ZrCp(NMe2)3 adsorbed on amorphous SiO2 with 4.1 OH per nm² (not dissociated, surface concentration 0.69E14 cm-2) was studied in r2SCAN+rVV10 (remark: one small patch, and a learned potential made the glass; the surface is metastable, as it has a lower form; at best metastable, as a reacted form is lower in r2SCAN+rVV10), where its shortest donor-H-to-acceptor distance in O-H···N hydrogen bonds from the surface equals 1.60 Å, its largest change in Zr–N bond distance upon adsorption equals 0.077 Å, its largest change in Zr–C bond distance upon adsorption equals -0.067 Å and its largest change in C–N bond distance upon adsorption equals 0.018 Å.